Computed values

Crystal & Symmetry & Theory & Cell volume per atom [A^3/atom] \\
\hline
perovskite RbMnF3 & Pm-3m & HSE06+D3 & 15.0 \\